slab model of the orthorhombic Pca21 Hf0.5Zr0.5O2 (111) surface (free-standing, 10 cation layers), spontaneous polarization along c, Hf/Zr/Hf/Zr plane sequence, bare slab | r2SCAN+rVV10 (remark: not checked against measurements) | average Bader charge per cation in cation layer 7 from the P+ surface: 2.67 e | average Bader charge per cation in cation layer 8 from the P+ surface: 2.67 e | average Bader charge per cation in cation layer 9 from the P+ surface: 2.68 e | average Bader charge per cation in cation layer 10 from the P+ surface: 2.64 e